P21/c ZrO2 with 12.5% of the cations replaced by B, charge-balanced by O vacancies at 3.12% site concentration, zero stress, one Zr28B4O62 special quasirandom structure (SQS); r2SCAN+rVV10 (remark: not checked against measurements; the polar phase is strongly distorted); energy relative to the polar orthorhombic Pca2_1 phase -43.8 meV per formula unit
(0001)-oriented α-Al2O3 with its surface hydroxylated to 15.3 bridging OH per nm², Sn atom (bonded to 4 O, and to O of the surface) of intact adsorbed Sn(OMe)4, areal coverage of 0.73 per square nanometer; PBEsol ΔSCF on r2SCAN+rVV10 geometries (remark: not checked against measurements); core-level Sn 3d5/2 binding-energy shift (relative to Sn bonded to 4 O in gaseous Sn(OMe)4) -1.46 eV
gaseous SnH2Cl2, name: dichlorodihydridotin; ωB97X-D3(BJ); Sn–H distance (center to ligand) 1.688 angstrom; Sn–Cl distance (center to ligand) 2.306 angstrom; chlorine–tin–chlorine angle 106 degrees; Cl-Sn-H bond angle 108 degrees; hydrogen–tin–hydrogen angle 118 degrees
clean (110) surface of molybdenum, HfCl4 adsorbed on a full inhibitor layer of (dimethylamino)trimethylsilane (bound by SiMe3(NMe2) → SiC5H14N* + ½ H2; 2.0 per nm²), 1.54 nm² of surface per supercell; r2SCAN+rVV10 (remark: not checked against measurements; it binds more strongly between the inhibitors); E_ads of the molecule (negative = bound) -0.46 eV
pristine aluminum (111) substrate, C atom (in CH3; bonded to 3 H, and to Al of the surface) of reacted InMe3 (split into C2H6In (on Al) and CH3 (on Al)), areal coverage of 0.91 per square nanometer; RPBE ΔSCF on r2SCAN+rVV10 geometries (remark: not checked against measurements; other products may be lower); C 1s core-level shift relative to C bonded to 3 H and In in gas-phase InMe3, with the work function of the adsorbate-free surface added -2.19 eV
crystalline silicon (Fd-3m) with 3.9×10²⁰ cm⁻³ of germanium impurities occupying 0.781% of the lattice sites, without spin-orbit coupling, periodic arrangement of neutral dopant atoms, undoped bulk r2SCAN cell dimensions; r²SCAN (remark: the same calculation in HSE06 missed its lab check); theoretical E_g(doped) − E_g(undoped), taken between host-like band edges -0.003 eV
Sc3SnC [Pm-3m], r2SCAN structure; PBEsol + Boltzmann transport with a constant mean free path (remark: the same calculation in r2SCAN missed its lab check); single-band carrier concentration at 295 K from the absolute value of the mean R_H 1.49 ×10²² cm⁻³; μ_H/λ at 295 K (mean free path λ in nm) 2.11 cm²/Vs
amorphous 1:1:4 indium-gallium-zinc oxide, Zn atom (bonded to 4 O; 3.98 Å from the defect) at interstitial H (charge -1; as H on metal; nearest metals Zn at 1.6 Å, Zn at 1.7 Å, Zn at 2.9 Å, Ga at 3.2 Å and In at 3.5 Å); r²SCAN (remark: such values missed their lab check; a learned potential made the glass; usually not the lowest form at this charge; includes a lasting rearrangement of the glass); C_Q(⁶⁷Zn) 24.1 MHz; quadrupolar asymmetry 0.21